DFT results

compound	symmetry	system	functional	ionization potential [eV]
Cu(NH3)2Br(110) surface	C2/c	terminated by 2 H over Br, from the bulk band edges	HSE06	5.37
K3NaP2O6F2(0001) surface	P-3m1	terminated by half a layer of K over F, from the bulk band edges	HSE06	5.97
CuWO3F2(010) surface	P2_1/m	terminated by half a layer of Cu over OF, from the bulk band edges	r2SCAN	8.43
BaMg2Bi2 intermetallic	I4/mmm	(101) slab, terminated by Bi over Mg, from the bulk band edges	HSE06	4.35
ordered ZnTe0.8S0.2(010) surface	Imm2	terminated by Te over Zn and Zn, from the bulk band edges	HSE06	5.50
brownmillerite Sr2In2O5	Ima2	(110) surface, ending in half a plane of In over O, from the bulk band edges	r2SCAN	3.89
Sr2GaSbO6	I4/m	(001) surface, ending in GaSbO4 over Sr2O2, from the bulk band edges	r2SCAN	6.33
cesium aluminum oxide Cs3AlO3	P2_1/c	(010) slab, terminated by Cs over Cs and O, from the bulk band edges	r2SCAN	2.36
Cu2HgSiTe3S	Cm	(11-1) surface, ending in half a plane of Hg over S, from the bulk band edges	HSE06	5.04
sodium hexahydroaluminate (Na3AlH6)	Fm-3m	(100) slab, terminated by NaAlH4 over H, from the bulk band edges	HSE06	4.47
CF-type calcium monoaluminate(101) surface	-	terminated by O (out of AlO) over half a layer of O, Al (out of AlO) and Ca, from the bulk band edges	HSE06	8.52
barium strontium niobium oxide Ba3SrNb2O9	P-3m1	(01-11) slab, terminated by BaO over Ba, from the bulk band edges	r2SCAN	3.80
barium yttrium silver selenide BaYAgSe3	P2_1/m	(100) slab, terminated by Ag over Se, from the bulk band edges	r²SCAN+rVV10	4.95
Ca4Ru2O9	P21/c	(10-1) surface, ending in CaO0.5 (out of Ca3O) over half a plane of O, 3 O, CaRu2, 3 O, O and Ca3O, from the bulk band edges	r2SCAN	4.35
calcium lanthanum titanium oxide CaLa2TiO6	P2_1/c	(010) slab, terminated by O over O and LaO, from the bulk band edges	HSE06	6.75
beta-tellurium(VI) oxide(01-12) surface	-	terminated by half a layer of O over O and Te, from the bulk band edges	r2SCAN	10.21